With HSE06, we obtain for a W_Sn center in rutile SnO2 [P42/mnm, no. 136] (charge +1, spin 1/2, about D2h symmetry, nucleus: Sn with 6 O at 2.06 to 2.11 Å, 3.73 Å from the atom with the most spin, mean of 4 alike) (remark: sensitive to the k-mesh; the isotropic part lacks core polarization) an isotropic ¹¹⁹Sn hyperfine coupling constant A_iso of -203 MHz and a ¹¹⁹Sn dipolar hyperfine coupling T (A∥ = a_iso + 2T) of -5.37 MHz.